Calculated properties

* chalcopyrite-type ZnSnSb$_{2}$, (110) facet, 4.5 Å film: r2SCAN meta-GGA average nearest-neighbor distance 2.667 Å, slab thickness between the outermost nuclei 2.975 Å, minimum nearest-neighbour distance 2.602 Å
* ordered Hf$_{0.5}$Zr$_{0.5}$O$_{2}$ (space group Pmmn), (100) facet, 5.3 Å film: DFT-LDA average nearest-neighbor distance 2.070 Å, slab thickness between the outermost nuclei 3.670 Å, minimum nearest-neighbour distance 2.008 Å
* Zr$_{4}$S$_{4}$Te$_{3}$Se, nanosheet: DFT (PBEsol) average nearest-neighbor distance 2.626 Å, thickness between the outermost atoms 3.746 Å, lattice constant a 7.474 Å, length of lattice vector b 12.96 Å, Se–neighbour distance averaged over the 3 closest atoms 2.684 Å, Te–neighbour distance averaged over the 3 closest atoms 2.907 Å
* Ruddlesden-Popper Sr2TiO4 (space group I4/mmm), (001) surface, 12.5 Å film: DFT (PBEsol) average nearest-neighbor distance 2.122 Å, slab thickness between the outermost nuclei 10.21 Å, minimum nearest-neighbour distance 1.940 Å
* KMgBi (space group P4/nmm), (100) facet, 12.2 Å film: r2SCAN meta-GGA average nearest-neighbor distance 3.141 Å, slab thickness between the outermost nuclei 9.947 Å, minimum nearest-neighbour distance 2.819 Å
* La$_{2}$ScInO$_{6}$ (space group P2$_{1}$/c), (010) facet, 8.6 Å film: DFT (PBE) average nearest-neighbor distance 2.154 Å, slab thickness between the outermost nuclei 7.545 Å, minimum nearest-neighbour distance 2.010 Å
* ordered Mg$_{0.5}$Hg$_{0.5}$S (space group R3m), (11$\bar{2}$0) facet, 4.1 Å film: DFT-LDA average nearest-neighbor distance 2.362 Å, slab thickness between the outermost nuclei 2.045 Å, minimum nearest-neighbour distance 2.348 Å
* FeCo$_{2}$ (space group P$\bar{6}$m2), (11$\bar{2}$0) facet, 4.9 Å film: DFT (PBEsol) average nearest-neighbor distance 2.355 Å, slab thickness between the outermost nuclei 3.731 Å, minimum nearest-neighbour distance 2.338 Å
* Ge2BiSbTe5 (space group Cm), (010) surface, 9.1 Å film: r2SCAN meta-GGA average nearest-neighbor distance 2.784 Å, slab thickness between the outermost nuclei 6.124 Å, minimum nearest-neighbour distance 2.689 Å
* AgCuS (space group Cmcm), (010) facet, 13.7 Å film: DFT (PBE) average nearest-neighbor distance 2.299 Å, slab thickness between the outermost nuclei 12.79 Å, minimum nearest-neighbour distance 2.140 Å
* HfZrC2 (space group P4/mmm), (110) surface, 9.3 Å film: DFT (PBEsol) average nearest-neighbor distance 2.269 Å, slab thickness between the outermost nuclei 6.975 Å, minimum nearest-neighbour distance 2.204 Å
* MnP (space group Pnma), (001) facet, 5.8 Å film: DFT (PBEsol) (remark: doubtful) average nearest-neighbor distance 2.226 Å, slab thickness between the outermost nuclei 5.067 Å, minimum nearest-neighbour distance 2.214 Å
* ordered Sn$_{0.5}$Ge$_{1.5}$Pb (space group I$\bar{4}$m2), (100) facet, 6.7 Å film: DFT (PBE) average nearest-neighbor distance 2.772 Å, slab thickness between the outermost nuclei 5.305 Å, minimum nearest-neighbour distance 2.704 Å
* TiNbRu$_{2}$ (space group P4/mmm), (110) facet, 6.5 Å film: DFT (PBEsol) average nearest-neighbor distance 2.623 Å, slab thickness between the outermost nuclei 4.518 Å, minimum nearest-neighbour distance 2.566 Å
* MgCd2Te3 (space group P3m1), (11-20) surface, 9.3 Å film: DFT (PBE) average nearest-neighbor distance 2.795 Å, slab thickness between the outermost nuclei 7.512 Å, minimum nearest-neighbour distance 2.762 Å
* ordered TiGe$_{0.5}$Si$_{1.5}$ (space group C2), (100) facet, 8.4 Å film: DFT (PBEsol) average nearest-neighbor distance 2.539 Å, slab thickness between the outermost nuclei 6.472 Å, minimum nearest-neighbour distance 2.493 Å